DFT results

[LDA] CsTiO6I (space group P312, No. 149), (0001) biaxial strain, ε = -2%: computed smallest direct gap = 2.125 eV
[HSE06] Al2B5N6P (space group R3m, No. 160), (0001) biaxial strain, ε = +1.5%: computed smallest direct gap = 2.248 eV, energy relative to the unstrained cell = 6.976 meV/atom, mean in-plane stress, positive in tension = 9.107 GPa
[RS-DDH] AcOH (space group R-3m, No. 166): computed smallest direct gap = 5.557 eV
[HSE06] ordered K0.25Rb0.75ClF (space group Amm2, No. 38), +3.6% shear, axes [001] and [100]: computed smallest direct gap = 4.777 eV, energy relative to the unstrained cell = 0.286 meV/atom, shear stress = 0.101 GPa
[HSE06] Ruddlesden-Popper Ba2SnO4 (space group I4/mmm): computed smallest direct gap = 4.733 eV
[r2SCAN] CdSnSiO5 (space group C2/c, No. 15), under 8 GPa pressure: computed smallest direct gap = 3.465 eV
[HSE06] Mg2AgAlTe4 (space group I-42m, No. 121): computed smallest direct gap = 2.613 eV
[HSE06] ZnCu2Cl4 (space group I-42m, No. 121), under 16 GPa pressure: computed smallest direct gap = 3.442 eV
[HSE06] YAgS2 (space group P212121), on the lattice of YAgSe2 (remark: doubtful): computed smallest direct gap = 3.206 eV
[optB88-vdW+U] ordered Mg0.2Zn0.8S0.6Se0.4 (space group R3m, No. 160): computed smallest direct gap = 1.675 eV
[HSE06] LuCoH6 (space group R-3m, No. 166), cell parameters taken from LaCoH6: computed smallest direct gap = 3.553 eV
[r²SCAN+rVV10] HgCN2 (space group P2_1/c, No. 14), +2.4% axial strain in the [001] direction: computed smallest direct gap = 2.435 eV
[r²SCANh] ordered InP0.75Sb0.25 (space group P-43m, No. 215): computed smallest direct gap = 0.776 eV
[Hartree-Fock] Si5C3 (space group I-42m), +3% uniaxial strain along [001], other dimensions held: computed smallest direct gap = 6.931 eV
[rSCAN] BaC2 (space group C2/c, No. 15): computed smallest direct gap = 2.422 eV
[HSE06] InTaO4 (space group I4_1/a, No. 88): computed smallest direct gap = 4.379 eV
[M06-HF] NbTe2Br2 (space group P-1, No. 2), (001) biaxial strain, ε = +3%: computed smallest direct gap = 6.019 eV
[HSE06] HfZr2Co3Zn3In3 (space group Imm2), +0.5% biaxial strain in the (001) plane (remark: doubtful: the gap is so narrow that the bands may be crossed or inverted): computed smallest direct gap = 0.369 eV
[MN15] Mg2AuGaSe4 (space group I-42m, No. 121): computed smallest direct gap = 3.260 eV
[HSE12] CsGeTlCl6 (space group P312): computed smallest direct gap = 2.986 eV
[HSE06] BaPb2N2 (space group P-3m1, No. 164): computed smallest direct gap = 1.015 eV
[HSE06] BaIn2PbO6 (space group R-3): computed smallest direct gap = 3.342 eV
[evGW@r²SCAN] GaB2P3 (space group P3m1, No. 156), under 4 GPa pressure: computed smallest direct gap = 2.333 eV
[GW (G0W0@r²SCAN)] HgAlSbTe (space group R3m): computed smallest direct gap = 0.973 eV